Crystal; Case; Functional; Remark; Result
clean Co(0001); "surface Co atom (bonded to 9 Co, and to 2 O of the adsorbate; 0.3 Å above the adsorbate-free surface's top heavy atom) beside the adsorbed product of the step O2 → O* + O* (O2 dissociates at its O-O bond), surface concentration Γ = 1.19 nm⁻²"; RPBE ΔSCF on r2SCAN+rVV10 geometries; "the product may have lower forms; about the mean of a spin-split line"; Co 2p3/2 binding energy shift relative to the substrate peak 0.01 eV
adsorbate-free CoSi2(111) cut to expose an intact Si-Co-Si sandwich layer; "surface Co atom (bonded to 7 Si, and to Ta of the adsorbate; 0.4 Å below the adsorbate-free surface's top heavy atom) beside intact adsorbed TaF5, surface concentration Γ = 0.91 nm⁻²"; r2SCAN ΔSCF on r2SCAN+rVV10 geometries; "its lab check passed, but had no case like this; partly dissociated, with a bond stretched by over 18%"; "Co 2p3/2 binding energy shift relative to the substrate peak 0.39 eV; initial-state part of BE(Co 2p3/2) − BE(substrate Co 2p3/2) 0.44 eV; final-state component of the Co 2p3/2 CLS (referenced to the substrate line) -0.05 eV"
Si(100)-(2×1) with one OH and one H coadsorbed on each dimer in a non-alternating arrangement along the row; "Co atom (in C3HCoNO4; bonded to 3 C and N, and to Si of the surface) of reacted Co(CO)3(NO) (turned into C3HCoNO4 (with H from the slab, on Si)), surface concentration Γ = 0.85 nm⁻²"; HSE06 ΔSCF on r2SCAN+rVV10 geometries; "not checked against measurements; the surface is metastable, as it has a lower form; other products may be lower; less sure for a transition metal in a compound"; ΔBE(Co 2p3/2) vs. Co bonded to N and 3 C in Co(CO)3(NO)(g) -2.92 eV
clean Ir(111); Co atom (bonded to 4 C, and to Ir of the surface) of intact adsorbed dicobalt hexacarbonyl tert-butylacetylene, surface concentration Γ = 0.63 nm⁻²; RPBE ΔSCF on r2SCAN+rVV10 geometries; "not checked against measurements; partly dissociated, with a bond stretched by over 18%; at best metastable, as a reacted form is lower; less sure for a transition metal in a compound"; core-level Co 2p3/2 binding-energy shift (relative to Co bonded to 5 C and Co in gaseous CCTBA, after adding the adsorbate-free surface's work function) -2.60 eV